Relaxed structures from a DFT study of these cases, among others:
- the reaction HBr(g) → HBr(surface, split or whole) on initially bare α-quartz SiO2(0001), closed by siloxane bridges, after adsorbing 0.7 HBr per nm²
- the reaction HBr(g) → HBr(surface, split or whole) on initially bare α-quartz SiO2(0001), closed by siloxane bridges, after adsorbing 1.4 HBr per nm²
- the removal of one surface atom as H2O(g) on initially bare α-quartz SiO2(0001), closed by siloxane bridges, after adsorbing 1.4 HBr per nm²
- the reaction HBr(g) → HBr(surface, split or whole) on initially bare α-quartz SiO2(0001), closed by siloxane bridges, after adsorbing 2.8 HBr per nm²
- the removal of one surface atom as H2O(g) on initially bare α-quartz SiO2(0001), closed by siloxane bridges, after adsorbing 2.8 HBr per nm²
- the reaction HBr(g) → HBr(surface, split or whole) on initially bare α-quartz SiO2(0001), closed by siloxane bridges, after adsorbing 3.5 HBr per nm²
- the removal of one surface atom as H2O(g) on initially bare α-quartz SiO2(0001), closed by siloxane bridges, after adsorbing 3.5 HBr per nm²
- the reaction HBr(g) → HBr(surface, split or whole) on initially bare α-quartz SiO2(0001), closed by siloxane bridges, after adsorbing 4.9 HBr per nm²

They can include metastable forms and reference structures, such as a clean host or a free molecule. Learned potentials proposed many of the starting structures, and made any amorphous part.

The surface at one coverage (BrH15O77Si35), relaxed in r2SCAN+rVV10 with the first 56 atoms held:
128
Lattice="12.8783 0 0 -6.4392 11.153 0 0 0 27" pbc="T T F"
O 4.898 0.035 2
H 0.004 0.703 2.009
O 0.299 1.628 2
H 8.283 2.296 2.009
O 8.578 3.221 2
H 3.683 3.89 2.009
O 3.978 4.815 2
H -0.916 5.483 2.009
O -0.621 6.408 2
H 7.363 7.076 2.009
O 7.658 8.001 2
H 2.764 8.669 2.009
O 3.058 9.595 2
H -1.836 10.263 2.009
H 6.634 0.006 2.192
H 2.035 1.599 2.192
H 10.314 3.192 2.192
H 5.714 4.786 2.192
H 1.115 6.379 2.192
H -3.484 7.972 2.192
H 4.794 9.565 2.192
O 7.541 0.274 2.441
O 2.942 1.867 2.441
O -1.658 3.46 2.441
O 6.621 5.053 2.441
O 2.022 6.647 2.441
O -2.578 8.24 2.441
O 5.701 9.833 2.441
Si 4.106 0.968 3.098
Si -0.493 2.562 3.098
Si 7.786 4.155 3.098
Si 3.187 5.748 3.098
Si -1.413 7.341 3.098
Si 6.866 8.935 3.098
Si 2.267 10.528 3.098
O 9.677 0.513 3.697
O 5.077 2.107 3.697
O 0.478 3.7 3.697
O 8.757 5.293 3.697
O 4.157 6.887 3.697
O -0.442 8.48 3.697
O -5.042 10.073 3.697
O -0.869 1.538 4.291
O 7.41 3.131 4.291
O 2.81 4.724 4.291
O -1.789 6.317 4.291
O 6.49 7.911 4.291
O 1.891 9.504 4.291
O -2.709 11.097 4.291
Si 10.744 0.739 4.89
Si 6.144 2.333 4.89
Si 1.545 3.926 4.89
Si -3.054 5.519 4.89
Si 5.225 7.113 4.89
Si 0.625 8.706 4.89
Si -3.974 10.299 4.89
O 10.201 4.05 5.434
O 1.035 7.248 5.429
O -3.501 8.857 5.44
O 6.521 0.871 5.454
O 1.925 2.466 5.451
O 5.606 5.657 5.453
O 4.751 10.474 5.525
O 10.105 1.566 6.113
O 5.577 3.175 6.144
O 0.93 4.76 6.129
O 4.575 7.963 6.104
O 0.03 9.525 6.141
O -4.58 11.121 6.139
O -3.59 6.335 6.162
Si -3.914 7.838 6.634
Si 1.841 1.476 6.714
Si 10.092 3.065 6.697
Si 5.547 4.681 6.725
Si 0.895 6.269 6.693
Si 4.586 9.435 6.74
Si -0.02 11.03 6.714
O 7.401 7.797 6.976
H 6.964 8.605 7.292
O -0.452 6.444 7.596
O -1.352 11.108 7.638
O 7.643 0.244 7.704
O 0.522 1.553 7.66
O 3.078 1.867 7.679
O 8.782 3.167 7.651
O -1.535 3.404 7.66
O 4.223 4.783 7.665
O 6.783 5.068 7.695
O 2.122 6.612 7.687
O 3.285 9.588 7.686
O 5.843 9.655 7.784
O -3.072 8.292 7.933
Si -0.517 6.256 9.221
Si 7.746 0.316 9.319
Si 0.473 1.434 9.287
Si 3.197 1.937 9.295
Si 8.722 3.044 9.279
Si -1.411 3.511 9.27
Si 4.153 4.649 9.29
Si 6.885 5.179 9.303
Si 2.229 6.699 9.3
Si 3.223 9.413 9.311
Si -1.438 10.934 9.26
Si 5.982 9.833 9.411
Si -2.579 8.249 9.456
O -0.394 4.697 9.62
O 8.739 1.501 9.734
O 4.223 3.095 9.714
O 3.266 7.856 9.706
O -1.454 9.382 9.662
O -5.891 11.036 9.723
O 3.685 0.499 9.822
O -0.869 2.105 9.841
O 7.4 3.746 9.84
O 2.792 5.293 9.845
O 7.903 6.322 9.787
O -1.899 6.826 9.783
O 6.275 0.508 9.935
O 1.737 2.208 9.918
O 10.015 3.777 9.908
O 5.417 5.43 9.925
O 0.758 6.992 9.893
O 1.883 10.072 9.873
O 4.504 10.148 9.963
O 6.505 8.484 10.078
O -3.78 8.505 10.503
Si 7.742 7.657 10.685
Br 7.386 7.194 12.777

The surface at one coverage (Br2H16O77Si35), relaxed in r2SCAN+rVV10 with the first 56 atoms held:
130
Lattice="12.8783 0 0 -6.4392 11.153 0 0 0 27" pbc="T T F"
O 4.898 0.035 2
H 0.004 0.703 2.009
O 0.299 1.628 2
H 8.283 2.296 2.009
O 8.578 3.221 2
H 3.683 3.89 2.009
O 3.978 4.815 2
H -0.916 5.483 2.009
O -0.621 6.408 2
H 7.363 7.076 2.009
O 7.658 8.001 2
H 2.764 8.669 2.009
O 3.058 9.595 2
H -1.836 10.263 2.009
H 6.634 0.006 2.192
H 2.035 1.599 2.192
H 10.314 3.192 2.192
H 5.714 4.786 2.192
H 1.115 6.379 2.192
H -3.484 7.972 2.192
H 4.794 9.565 2.192
O 7.541 0.274 2.441
O 2.942 1.867 2.441
O -1.658 3.46 2.441
O 6.621 5.053 2.441
O 2.022 6.647 2.441
O -2.578 8.24 2.441
O 5.701 9.833 2.441
Si 4.106 0.968 3.098
Si -0.493 2.562 3.098
Si 7.786 4.155 3.098
Si 3.187 5.748 3.098
Si -1.413 7.341 3.098
Si 6.866 8.935 3.098
Si 2.267 10.528 3.098
O 9.677 0.513 3.697
O 5.077 2.107 3.697
O 0.478 3.7 3.697
O 8.757 5.293 3.697
O 4.157 6.887 3.697
O -0.442 8.48 3.697
O -5.042 10.073 3.697
O -0.869 1.538 4.291
O 7.41 3.131 4.291
O 2.81 4.724 4.291
O -1.789 6.317 4.291
O 6.49 7.911 4.291
O 1.891 9.504 4.291
O -2.709 11.097 4.291
Si 10.744 0.739 4.89
Si 6.144 2.333 4.89
Si 1.545 3.926 4.89
Si -3.054 5.519 4.89
Si 5.225 7.113 4.89
Si 0.625 8.706 4.89
Si -3.974 10.299 4.89
O 6.591 0.882 5.441
O 5.615 5.648 5.427
O 1.086 7.249 5.414
O 4.69 10.426 5.432
O 1.967 2.49 5.506
O 10.19 4.059 5.458
O -3.562 8.87 5.511
O 5.511 3.155 6.132
O 0.965 4.739 6.143
O 9.183 6.372 6.111
O 4.606 7.932 6.137
O -4.659 11.139 6.09
O 10.176 1.571 6.152
O 0.07 9.508 6.168
Si 0.651 6.244 6.61
Si -0.261 11.016 6.635
Si 1.782 1.458 6.723
Si 10.111 3.08 6.729
Si 5.473 4.669 6.69
Si -3.701 7.851 6.741
Si 4.537 9.444 6.693
O -0.909 6.218 6.968
O -1.822 10.941 6.988
H 4.159 0.592 7.289
H -1.329 7.029 7.297
O 8.768 3.152 7.643
O 4.119 4.817 7.59
O 3.176 9.586 7.578
O 0.482 1.602 7.673
O -1.554 3.478 7.724
O 6.694 5.042 7.68
O 7.868 7.996 7.682
O 5.747 9.801 7.702
O 3.044 1.661 7.76
O -2.445 8.105 7.78
O 7.014 0.351 7.926
O 1.501 6.681 7.905
Si 4.048 4.661 9.217
Si 3.07 9.379 9.198
Si 0.404 1.454 9.3
Si 8.653 2.994 9.264
Si -1.475 3.57 9.334
Si 6.794 5.123 9.294
Si 7.784 7.839 9.307
Si 5.832 9.878 9.316
Si 7.51 0.304 9.449
Si 3.18 1.874 9.379
Si 1.986 6.667 9.427
Si -2.33 8.306 9.398
O 4.169 3.103 9.636
O 3.098 7.819 9.593
O 8.632 1.439 9.67
O 7.825 6.281 9.713
O -6.041 11.058 9.732
O 7.319 3.696 9.82
O -0.485 4.729 9.836
O 2.671 5.248 9.774
O -1.335 9.505 9.78
O 1.714 10.015 9.757
O -0.916 2.151 9.862
O 1.702 2.169 9.941
O 9.92 3.742 9.939
O 5.318 5.409 9.881
O 6.432 8.488 9.864
O -3.818 8.595 9.95
O 4.347 10.089 9.899
O -1.817 6.937 10.046
O 3.723 0.54 10.068
O 6.306 0.547 10.496
O 0.779 6.916 10.468
Si -0.598 6.105 10.676
Si -1.489 10.852 10.669
Br -0.95 5.732 12.79
Br -1.851 10.36 12.756

The surface at one coverage (Br4H18O77Si35), relaxed in r2SCAN+rVV10 with the first 56 atoms held:
134
Lattice="12.8783 0 0 -6.4392 11.153 0 0 0 27" pbc="T T F"
O 4.898 0.035 2
H 0.004 0.703 2.009
O 0.299 1.628 2
H 8.283 2.296 2.009
O 8.578 3.221 2
H 3.683 3.89 2.009
O 3.978 4.815 2
H -0.916 5.483 2.009
O -0.621 6.408 2
H 7.363 7.076 2.009
O 7.658 8.001 2
H 2.764 8.669 2.009
O 3.058 9.595 2
H -1.836 10.263 2.009
H 6.634 0.006 2.192
H 2.035 1.599 2.192
H 10.314 3.192 2.192
H 5.714 4.786 2.192
H 1.115 6.379 2.192
H -3.484 7.972 2.192
H 4.794 9.565 2.192
O 7.541 0.274 2.441
O 2.942 1.867 2.441
O -1.658 3.46 2.441
O 6.621 5.053 2.441
O 2.022 6.647 2.441
O -2.578 8.24 2.441
O 5.701 9.833 2.441
Si 4.106 0.968 3.098
Si -0.493 2.562 3.098
Si 7.786 4.155 3.098
Si 3.187 5.748 3.098
Si -1.413 7.341 3.098
Si 6.866 8.935 3.098
Si 2.267 10.528 3.098
O 9.677 0.513 3.697
O 5.077 2.107 3.697
O 0.478 3.7 3.697
O 8.757 5.293 3.697
O 4.157 6.887 3.697
O -0.442 8.48 3.697
O -5.042 10.073 3.697
O -0.869 1.538 4.291
O 7.41 3.131 4.291
O 2.81 4.724 4.291
O -1.789 6.317 4.291
O 6.49 7.911 4.291
O 1.891 9.504 4.291
O -2.709 11.097 4.291
Si 10.744 0.739 4.89
Si 6.144 2.333 4.89
Si 1.545 3.926 4.89
Si -3.054 5.519 4.89
Si 5.225 7.113 4.89
Si 0.625 8.706 4.89
Si -3.974 10.299 4.89
O 2.014 2.468 5.405
O 1.031 7.247 5.448
O 4.683 10.429 5.445
O 6.483 0.87 5.473
O 10.298 4.086 5.455
O 5.66 5.679 5.497
O -3.579 8.847 5.462
O 10.104 1.569 6.11
O 5.515 3.175 6.123
O 9.151 6.344 6.115
O 4.621 7.943 6.134
O -4.58 11.116 6.133
O 0.997 4.719 6.173
O 0.02 9.537 6.152
Si 1.586 1.477 6.614
Si 0.634 6.218 6.648
Si 9.984 3.07 6.671
Si 5.463 4.665 6.727
Si -3.65 7.841 6.712
Si 4.586 9.45 6.714
Si -0.015 11.049 6.746
O 0.035 1.52 7.023
O -0.915 6.096 7.022
H -0.405 2.333 7.311
O 8.516 3.183 7.291
H -1.739 8.866 7.281
H 8.018 4.014 7.354
H -1.363 6.868 7.423
O 4.11 4.837 7.604
O -2.299 8.139 7.59
O 3.245 9.54 7.631
O 7.635 0.339 7.711
O 5.822 9.804 7.694
O -1.358 11.016 7.69
O -1.771 3.31 7.842
O 6.689 4.918 7.792
O 8.027 7.979 7.775
O 2.516 1.865 7.869
O 1.484 6.727 7.92
Si 3.986 4.625 9.226
Si 7.728 0.412 9.328
Si 3.129 9.38 9.252
Si 5.91 9.92 9.304
Si -1.466 10.978 9.332
Si 2.919 1.894 9.417
Si -1.587 3.553 9.432
Si 6.768 5.076 9.427
Si 1.956 6.684 9.449
Si 7.875 7.822 9.387
O 4.017 3.062 9.607
O -0.613 4.81 9.7
O 3.066 7.829 9.67
O 3.598 0.484 9.82
O 8.734 1.549 9.842
O 2.618 5.249 9.764
O 7.796 6.257 9.777
O 6.509 8.525 9.844
O 1.815 10.117 9.805
O -6.037 11.146 9.761
O 6.241 0.647 9.915
O 5.258 5.356 9.917
O -1.379 9.459 9.869
O 4.426 10.079 9.918
O -0.966 2.216 10.072
O 7.271 3.716 10.109
O 9.88 3.877 10.141
O -3.817 8.547 10.178
O 1.654 2.174 10.38
O 0.744 6.898 10.488
Si 0.28 1.36 10.617
Si 8.618 2.978 10.586
O -1.843 6.949 10.638
Si -2.322 8.483 10.748
Si -0.555 5.998 10.799
Br 0.001 0.919 12.732
Br 8.601 2.707 12.747
Br -0.477 5.143 12.806
Br -2.295 9.145 12.831

The surface at one coverage (Br4H18O77Si35), relaxed in r2SCAN+rVV10 with the first 56 atoms held:
134
Lattice="12.8783 0 0 -6.4392 11.153 0 0 0 27" pbc="T T F"
O 4.898 0.035 2
H 0.004 0.703 2.009
O 0.299 1.628 2
H 8.283 2.296 2.009
O 8.578 3.221 2
H 3.683 3.89 2.009
O 3.978 4.815 2
H -0.916 5.483 2.009
O -0.621 6.408 2
H 7.363 7.076 2.009
O 7.658 8.001 2
H 2.764 8.669 2.009
O 3.058 9.595 2
H -1.836 10.263 2.009
H 6.634 0.006 2.192
H 2.035 1.599 2.192
H 10.314 3.192 2.192
H 5.714 4.786 2.192
H 1.115 6.379 2.192
H -3.484 7.972 2.192
H 4.794 9.565 2.192
O 7.541 0.274 2.441
O 2.942 1.867 2.441
O -1.658 3.46 2.441
O 6.621 5.053 2.441
O 2.022 6.647 2.441
O -2.578 8.24 2.441
O 5.701 9.833 2.441
Si 4.106 0.968 3.098
Si -0.493 2.562 3.098
Si 7.786 4.155 3.098
Si 3.187 5.748 3.098
Si -1.413 7.341 3.098
Si 6.866 8.935 3.098
Si 2.267 10.528 3.098
O 9.677 0.513 3.697
O 5.077 2.107 3.697
O 0.478 3.7 3.697
O 8.757 5.293 3.697
O 4.157 6.887 3.697
O -0.442 8.48 3.697
O -5.042 10.073 3.697
O -0.869 1.538 4.291
O 7.41 3.131 4.291
O 2.81 4.724 4.291
O -1.789 6.317 4.291
O 6.49 7.911 4.291
O 1.891 9.504 4.291
O -2.709 11.097 4.291
Si 10.744 0.739 4.89
Si 6.144 2.333 4.89
Si 1.545 3.926 4.89
Si -3.054 5.519 4.89
Si 5.225 7.113 4.89
Si 0.625 8.706 4.89
Si -3.974 10.299 4.89
O 5.66 5.648 5.418
O -3.599 8.833 5.436
O 4.747 10.438 5.414
O 6.643 0.908 5.468
O 2.013 2.49 5.454
O 10.237 4.081 5.511
O 1.018 7.271 5.526
O 10.073 1.559 6.118
O 0.866 4.756 6.11
O -3.657 6.358 6.139
O -0.088 9.536 6.069
O -4.589 11.121 6.128
O 5.54 3.13 6.15
O 4.631 7.931 6.152
Si 5.208 4.643 6.608
Si 4.34 9.45 6.63
Si -0.211 11.028 6.642
Si 1.689 1.474 6.667
Si 10.016 3.05 6.724
Si 0.847 6.239 6.743
Si -3.747 7.868 6.711
O 3.646 4.593 6.961
O 2.782 9.439 7.039
O 4.747 0.042 7.226
H 4.283 0.886 7.316
O 0.208 1.559 7.26
H 3.222 5.391 7.319
H 2.31 10.24 7.309
H -0.295 2.383 7.351
O 8.652 3.217 7.589
O 7.756 7.967 7.589
O -0.484 6.344 7.664
O -2.557 8.282 7.73
O 7.324 0.031 7.845
O 2.799 1.748 7.84
O -1.647 3.268 7.805
O 2.089 6.486 7.797
O 6.034 5.114 7.904
O 5.239 9.946 7.873
Si 8.519 3.031 9.214
Si 7.593 7.806 9.21
Si -0.606 6.227 9.292
Si -2.514 8.341 9.344
Si 7.515 0.259 9.437
Si 2.932 1.896 9.446
Si -1.587 3.463 9.435
Si 6.484 5.087 9.438
Si 2.169 6.699 9.417
Si 5.606 9.926 9.428
O 8.564 1.468 9.608
O 7.572 6.254 9.646
O -0.586 4.677 9.744
O 6.241 8.478 9.746
O 3.965 3.086 9.795
O 7.157 3.658 9.758
O -1.948 6.906 9.83
O 3.138 7.917 9.798
O -6.184 11.061 9.791
O 9.782 3.768 9.906
O 0.669 6.981 9.939
O -4.011 8.52 9.915
O -1.53 9.488 9.883
O 3.481 0.52 10.071
O 6.116 0.633 10.141
O 1.498 2.215 10.107
O 2.669 5.329 10.077
O 1.68 10.084 10.108
O -1.097 2.128 10.166
O 4.307 10.166 10.363
O 5.25 5.279 10.458
Si 0.236 1.32 10.569
Si 2.979 9.297 10.636
Si -1.625 10.938 10.584
Si 3.882 4.452 10.66
Br 0.286 0.998 12.726
Br 3.551 4.012 12.767
Br 2.756 8.866 12.76
Br -1.679 10.734 12.755

The surface at one coverage (Br4H18O77Si35), relaxed in r2SCAN+rVV10 with the first 56 atoms held:
134
Lattice="12.8783 0 0 -6.4392 11.153 0 0 0 27" pbc="T T F"
O 4.898 0.035 2
H 0.004 0.703 2.009
O 0.299 1.628 2
H 8.283 2.296 2.009
O 8.578 3.221 2
H 3.683 3.89 2.009
O 3.978 4.815 2
H -0.916 5.483 2.009
O -0.621 6.408 2
H 7.363 7.076 2.009
O 7.658 8.001 2
H 2.764 8.669 2.009
O 3.058 9.595 2
H -1.836 10.263 2.009
H 6.634 0.006 2.192
H 2.035 1.599 2.192
H 10.314 3.192 2.192
H 5.714 4.786 2.192
H 1.115 6.379 2.192
H -3.484 7.972 2.192
H 4.794 9.565 2.192
O 7.541 0.274 2.441
O 2.942 1.867 2.441
O -1.658 3.46 2.441
O 6.621 5.053 2.441
O 2.022 6.647 2.441
O -2.578 8.24 2.441
O 5.701 9.833 2.441
Si 4.106 0.968 3.098
Si -0.493 2.562 3.098
Si 7.786 4.155 3.098
Si 3.187 5.748 3.098
Si -1.413 7.341 3.098
Si 6.866 8.935 3.098
Si 2.267 10.528 3.098
O 9.677 0.513 3.697
O 5.077 2.107 3.697
O 0.478 3.7 3.697
O 8.757 5.293 3.697
O 4.157 6.887 3.697
O -0.442 8.48 3.697
O -5.042 10.073 3.697
O -0.869 1.538 4.291
O 7.41 3.131 4.291
O 2.81 4.724 4.291
O -1.789 6.317 4.291
O 6.49 7.911 4.291
O 1.891 9.504 4.291
O -2.709 11.097 4.291
Si 10.744 0.739 4.89
Si 6.144 2.333 4.89
Si 1.545 3.926 4.89
Si -3.054 5.519 4.89
Si 5.225 7.113 4.89
Si 0.625 8.706 4.89
Si -3.974 10.299 4.89
O 6.582 0.875 5.425
O 5.593 5.647 5.436
O 1.067 7.244 5.414
O 2.021 2.492 5.476
O 10.219 4.083 5.519
O -3.485 8.87 5.455
O 4.716 10.46 5.511
O 10.113 1.583 6.12
O 5.543 3.161 6.15
O 0.914 4.73 6.137
O 9.15 6.355 6.088
O 4.603 7.954 6.131
O 0.014 9.512 6.148
O -4.681 11.098 6.092
Si 0.61 6.247 6.606
Si -0.308 11.025 6.617
Si 1.636 1.448 6.65
Si 10.053 3.063 6.748
Si 5.461 4.678 6.71
Si -3.834 7.852 6.656
Si 4.532 9.443 6.741
O -0.949 6.24 6.989
O -1.873 11.017 6.984
O 0.155 1.547 7.237
H 4.114 0.658 7.302
H -1.396 7.039 7.308
O 7.579 7.981 7.281
H -0.321 2.384 7.369
H 7.099 8.82 7.364
O 4.083 4.784 7.584
O 3.167 9.588 7.613
O 8.711 3.156 7.651
O 6.651 5.108 7.718
O 2.74 1.635 7.842
O -1.597 3.332 7.814
O -2.707 8.065 7.83
O 5.745 9.717 7.817
O 6.986 0.334 7.9
O 1.478 6.693 7.883
Si 3.949 4.62 9.208
Si 3.007 9.389 9.232
Si 8.55 2.994 9.272
Si 6.703 5.162 9.333
Si 7.405 0.292 9.443
Si 2.953 1.849 9.435
Si -1.546 3.481 9.444
Si 1.908 6.671 9.422
Si -2.548 8.255 9.429
Si 5.789 9.861 9.447
O 3.994 3.059 9.617
O 3.013 7.828 9.632
O 8.504 1.444 9.694
O -1.524 9.461 9.744
O 7.221 3.707 9.806
O 2.578 5.244 9.753
O 1.637 10.018 9.765
O -0.575 4.684 9.872
O 5.206 5.368 9.903
O 7.708 6.285 9.883
O 4.273 10.117 9.935
O -6.093 11.042 9.88
O 9.825 3.72 9.957
O -1.968 6.886 10.042
O 3.538 0.507 10.086
O -1.042 2.098 10.086
O 6.296 8.481 10.093
O -3.965 8.598 10.118
O 1.558 2.202 10.157
O 6.145 0.506 10.428
O 0.654 6.912 10.411
Si 0.272 1.335 10.597
Si 7.631 7.735 10.584
Si -1.65 10.812 10.629
Si -0.713 6.094 10.658
Br -1.95 10.326 12.734
Br 0.224 1.084 12.762
Br -1.027 5.757 12.788
Br 7.622 7.527 12.754

The surface at one coverage (Br5H19O77Si35), relaxed in r2SCAN+rVV10 with the first 56 atoms held:
136
Lattice="12.8783 0 0 -6.4392 11.153 0 0 0 27" pbc="T T F"
O 4.898 0.035 2
H 0.004 0.703 2.009
O 0.299 1.628 2
H 8.283 2.296 2.009
O 8.578 3.221 2
H 3.683 3.89 2.009
O 3.978 4.815 2
H -0.916 5.483 2.009
O -0.621 6.408 2
H 7.363 7.076 2.009
O 7.658 8.001 2
H 2.764 8.669 2.009
O 3.058 9.595 2
H -1.836 10.263 2.009
H 6.634 0.006 2.192
H 2.035 1.599 2.192
H 10.314 3.192 2.192
H 5.714 4.786 2.192
H 1.115 6.379 2.192
H -3.484 7.972 2.192
H 4.794 9.565 2.192
O 7.541 0.274 2.441
O 2.942 1.867 2.441
O -1.658 3.46 2.441
O 6.621 5.053 2.441
O 2.022 6.647 2.441
O -2.578 8.24 2.441
O 5.701 9.833 2.441
Si 4.106 0.968 3.098
Si -0.493 2.562 3.098
Si 7.786 4.155 3.098
Si 3.187 5.748 3.098
Si -1.413 7.341 3.098
Si 6.866 8.935 3.098
Si 2.267 10.528 3.098
O 9.677 0.513 3.697
O 5.077 2.107 3.697
O 0.478 3.7 3.697
O 8.757 5.293 3.697
O 4.157 6.887 3.697
O -0.442 8.48 3.697
O -5.042 10.073 3.697
O -0.869 1.538 4.291
O 7.41 3.131 4.291
O 2.81 4.724 4.291
O -1.789 6.317 4.291
O 6.49 7.911 4.291
O 1.891 9.504 4.291
O -2.709 11.097 4.291
Si 10.744 0.739 4.89
Si 6.144 2.333 4.89
Si 1.545 3.926 4.89
Si -3.054 5.519 4.89
Si 5.225 7.113 4.89
Si 0.625 8.706 4.89
Si -3.974 10.299 4.89
O 1.122 7.278 5.448
O -3.474 8.854 5.384
O 4.729 10.452 5.447
O 6.617 0.912 5.481
O 2.065 2.525 5.54
O 5.7 5.692 5.462
O 10.368 4.151 5.589
O 10.073 1.621 6.099
O 5.46 3.199 6.103
O 0.858 4.747 6.091
O 9.096 6.344 6.067
O 4.501 7.928 6.087
O -0.057 9.523 6.094
O -4.617 11.106 6.114
Si -3.782 7.854 6.601
Si 1.803 1.447 6.727
Si 5.434 4.707 6.716
Si 0.815 6.251 6.654
Si 4.426 9.432 6.654
Si -0.137 11.022 6.675
Si 10.112 3.094 6.806
O 7.642 8.117 7.234
O 4.836 0.064 7.289
O 0.328 1.621 7.33
O -0.657 6.469 7.267
O 2.989 9.662 7.352
O 4.059 5.086 7.484
O 8.75 3.513 7.572
O -2.637 8.094 7.704
O 5.6 9.686 7.73
O 7.402 0.104 7.831
O 6.603 4.958 7.783
O 1.895 6.492 7.814
O 2.877 1.576 7.933
O -1.648 3.095 7.988
Si -1.368 7.373 8.388
Si 6.877 8.946 8.371
Si 2.213 10.514 8.498
Si 4.141 0.779 8.565
Si -0.4 2.275 8.605
Si 7.86 4.395 8.603
Si 3.182 5.913 8.58
O -0.389 8.517 8.961
O -5.062 10.067 9.048
O 9.665 0.459 9.119
O 5.18 1.829 9.208
O 3.931 7.207 9.222
O 0.605 3.303 9.345
O 8.591 5.681 9.265
O 6.373 7.93 9.537
O -1.855 6.45 9.628
O -2.678 10.766 9.641
O 12.082 1.084 9.652
O 2.746 4.856 9.725
O 1.787 9.582 9.745
O 7.308 3.426 9.773
Si -3.887 9.813 10.14
Si 10.866 0.152 10.16
Si -3.362 6.598 10.231
Si 4.895 8.082 10.18
O -3.644 8.212 10.229
Si 0.615 8.597 10.231
Si 6.244 2.337 10.314
Si 1.802 3.705 10.344
O 4.628 9.693 10.274
O 1.329 7.209 10.606
O 2.67 2.419 10.765
O 7.021 1.033 10.855
H 3.536 2.614 11.17
H 7.86 1.122 11.321
H 0.953 6.597 11.253
O 5.302 3.049 11.456
O 9.359 6.012 11.725
H 5.611 3.852 11.88
Br -0.504 9.29 11.999
Br -4.557 10.439 12.133
Br 10.299 0.842 12.179
Br 0.82 4.479 12.199
Br 4.846 7.243 12.199
H -3.219 6.564 12.45

The surface at one coverage (Br7H21O77Si35), relaxed in r2SCAN+rVV10 with the first 56 atoms held:
140
Lattice="12.8783 0 0 -6.4392 11.153 0 0 0 27" pbc="T T F"
O 4.898 0.035 2
H 0.004 0.703 2.009
O 0.299 1.628 2
H 8.283 2.296 2.009
O 8.578 3.221 2
H 3.683 3.89 2.009
O 3.978 4.815 2
H -0.916 5.483 2.009
O -0.621 6.408 2
H 7.363 7.076 2.009
O 7.658 8.001 2
H 2.764 8.669 2.009
O 3.058 9.595 2
H -1.836 10.263 2.009
H 6.634 0.006 2.192
H 2.035 1.599 2.192
H 10.314 3.192 2.192
H 5.714 4.786 2.192
H 1.115 6.379 2.192
H -3.484 7.972 2.192
H 4.794 9.565 2.192
O 7.541 0.274 2.441
O 2.942 1.867 2.441
O -1.658 3.46 2.441
O 6.621 5.053 2.441
O 2.022 6.647 2.441
O -2.578 8.24 2.441
O 5.701 9.833 2.441
Si 4.106 0.968 3.098
Si -0.493 2.562 3.098
Si 7.786 4.155 3.098
Si 3.187 5.748 3.098
Si -1.413 7.341 3.098
Si 6.866 8.935 3.098
Si 2.267 10.528 3.098
O 9.677 0.513 3.697
O 5.077 2.107 3.697
O 0.478 3.7 3.697
O 8.757 5.293 3.697
O 4.157 6.887 3.697
O -0.442 8.48 3.697
O -5.042 10.073 3.697
O -0.869 1.538 4.291
O 7.41 3.131 4.291
O 2.81 4.724 4.291
O -1.789 6.317 4.291
O 6.49 7.911 4.291
O 1.891 9.504 4.291
O -2.709 11.097 4.291
Si 10.744 0.739 4.89
Si 6.144 2.333 4.89
Si 1.545 3.926 4.89
Si -3.054 5.519 4.89
Si 5.225 7.113 4.89
Si 0.625 8.706 4.89
Si -3.974 10.299 4.89
O 6.636 0.917 5.482
O 2.036 2.51 5.482
O 10.315 4.104 5.481
O 5.716 5.697 5.482
O 1.117 7.29 5.482
O -3.483 8.883 5.481
O 4.796 10.477 5.482
O 10.055 1.573 6.093
O 5.456 3.166 6.092
O 0.856 4.759 6.092
O 9.135 6.353 6.093
O 4.536 7.946 6.092
O -0.063 9.539 6.092
O -4.663 11.132 6.093
Si 1.743 1.477 6.689
Si 10.023 3.07 6.689
Si 5.423 4.664 6.689
Si 0.824 6.257 6.689
Si -3.776 7.85 6.689
Si 4.503 9.444 6.689
Si -0.096 11.037 6.689
O 4.898 0.142 7.35
O 0.299 1.735 7.351
O 8.578 3.329 7.351
O 3.978 4.922 7.35
O -0.621 6.516 7.351
O 7.658 8.109 7.352
O 3.058 9.702 7.351
O 7.469 0.091 7.827
O 2.869 1.684 7.826
O -1.73 3.278 7.826
O 6.549 4.871 7.827
O 1.95 6.464 7.826
O -2.649 8.058 7.826
O 5.629 9.651 7.826
Si 4.144 0.985 8.507
Si -0.455 2.579 8.507
Si 7.824 4.172 8.508
Si 3.225 5.765 8.507
Si -1.375 7.359 8.507
Si 6.904 8.953 8.508
Si 2.305 10.545 8.508
O 9.723 0.528 9.119
O 5.124 2.122 9.118
O 0.525 3.715 9.117
O 8.803 5.309 9.119
O 4.205 6.901 9.118
O -0.395 8.495 9.118
O -4.996 10.09 9.119
O -0.845 1.568 9.711
O 7.434 3.161 9.711
O 2.835 4.754 9.71
O -1.765 6.348 9.71
O 6.514 7.941 9.711
O 1.915 9.533 9.711
O -2.684 11.126 9.71
Si 10.888 0.579 10.236
Si 6.288 2.171 10.236
Si 1.69 3.763 10.235
Si -2.91 5.358 10.236
Si 5.369 6.951 10.236
Si 0.769 8.544 10.236
Si -3.83 10.138 10.236
O 6.96 0.744 10.535
O 2.359 2.335 10.532
O -2.239 3.93 10.534
O 6.042 5.525 10.537
O 1.44 7.116 10.535
O -3.16 8.71 10.534
O 5.122 10.305 10.537
H 6.661 0.207 11.281
H 2.069 1.804 11.286
H 10.344 3.395 11.282
H 5.739 4.986 11.28
H 1.143 6.581 11.283
H -3.459 8.173 11.28
H 4.819 9.766 11.279
Br 10.029 1.267 12.18
Br 5.429 2.859 12.179
Br 0.833 4.45 12.18
Br 9.112 6.046 12.18
Br 4.508 7.64 12.178
Br -0.089 9.232 12.179
Br -4.685 10.826 12.181
